DFT results

amorphous In-Zn oxide (In:Zn = 2:1), O atom (bonded to 4 In at 2.19 to 2.28 Å), defect-free, quenched sample 6 by LAK on r2SCAN geometries (remark: such values missed their lab check; a learned potential made the glass) => ¹⁷O C_Q 1.62 MHz
amorphous oxide with a metal composition of In:Ga:Zn = 1:2:1, O atom (bonded to 1 In and 2 Ga at 1.88 to 2.15 Å), defect-free quenched configuration #8 by r2SCAN with semicore states (remark: such values missed their lab check; a learned potential made the glass) => ¹⁷O C_Q -4.16 MHz
amorphous In-Ga oxide (In:Ga = 2:1), O atom (bonded to 4 In; 3.96 Å from the defect) at interstitial H (charge +1; as a hydroxyl; nearest metals In at 2.5 Å, In at 2.6 Å, In at 2.7 Å, In at 2.7 Å and Ga at 3.2 Å) by LAK on r2SCAN geometries (remark: such values missed their lab check; a learned potential made the glass) => ¹⁷O C_Q -2.63 MHz
amorphous In-Ga oxide (In:Ga = 3:1), O atom (bonded to 4 In; 2.45 Å from the defect) at interstitial H (charge +1; as a hydroxyl; nearest metals Ga at 2.2 Å, In at 2.6 Å, In at 2.6 Å, In at 2.7 Å and In at 2.7 Å) by HSE06 on r2SCAN geometries (remark: such values missed their lab check; a learned potential made the glass; the sign means little, as η is near 1) => ¹⁷O C_Q -2.27 MHz
amorphous oxide with a metal composition of In:Ga:Zn = 1:4:1, O atom (bonded to 3 Ga; 2.52 Å from the defect) at an O vacancy holding one H (charge -1; as H on metal; the missing O was bonded to 1 In, 1 Ga and 1 Zn; nearest metals Zn at 2.2 Å, Ga at 2.2 Å, In at 2.5 Å, Ga at 2.8 Å and Zn at 3.1 Å) by r²SCAN (remark: such values missed their lab check; a learned potential made the glass; it may ionize in a larger cell; metals trap two of the electrons, and in HSE06 such forms are almost never as stable as charge +1) => ¹⁷O C_Q 4.65 MHz, EFG asymmetry parameter η 0.69
amorphous oxide with a metal composition of In:Ga:Zn = 5:1:6, O atom (bonded to 2 In and 1 Zn at 1.94 to 2.11 Å), defect-free quenched configuration #6 by r2SCAN with semicore states (remark: such values missed their lab check; a learned potential made the glass) => ¹⁷O C_Q 4.16 MHz
amorphous oxide with a metal composition of In:Ga:Zn = 2:1:2, O atom (bonded to 1 In, 1 Ga and 1 Zn at 1.93 to 2.10 Å), defect-free quenched configuration #7 by r2SCAN with semicore states (remark: such values missed their lab check; a learned potential made the glass) => ¹⁷O C_Q 3.11 MHz
amorphous Ga-Zn oxide (Ga:Zn = 5:1), O atom (bonded to 3 Ga; 3.19 Å from the defect) at an O vacancy (charge +2; the missing O was bonded to 3 Ga; nearest metals Ga at 1.9 Å, Ga at 2.6 Å, Ga at 2.8 Å, Ga at 3.0 Å and Ga at 3.0 Å) by HSE06 on r2SCAN geometries (remark: such values missed their lab check; a learned potential made the glass; includes a lasting rearrangement of the glass) => ¹⁷O C_Q 5.20 MHz
amorphous In-Ga-Zn oxide (In:Ga:Zn = 2:1:3), O atom (bonded to 2 In and 2 Zn at 2.03 to 2.20 Å), defect-free, quenched sample 6 by LAK on r2SCAN geometries (remark: such values missed their lab check; a learned potential made the glass) => ¹⁷O C_Q 2.74 MHz
amorphous Ga-Zn mixed oxide with a molar Ga-to-Zn ratio of 2:1, O atom (bonded to 2 Ga and 2 Zn; 3.01 Å from the defect) at an O vacancy (charge 0; the missing O was bonded to 2 Ga and 1 Zn; nearest metals Ga at 1.5 Å, Ga at 1.6 Å, Zn at 1.6 Å, Zn at 3.7 Å and Ga at 3.8 Å) by r²SCAN (remark: such values missed their lab check; a learned potential made the glass) => ¹⁷O C_Q 4.83 MHz, EFG asymmetry parameter η 0.51
amorphous In-Zn oxide (In:Zn = 5:1), O atom (bonded to 4 In at 2.17 to 2.30 Å), defect-free, quenched sample 6 by LAK on r2SCAN geometries (remark: such values missed their lab check; a learned potential made the glass) => ¹⁷O C_Q 3.15 MHz
amorphous In-Zn mixed oxide with a molar In-to-Zn ratio of 1:2, O atom (bonded to 1 In and 3 Zn at 1.91 to 2.22 Å), defect-free quenched configuration #5 by LAK on r2SCAN geometries (remark: such values missed their lab check; a learned potential made the glass) => ¹⁷O C_Q 2.04 MHz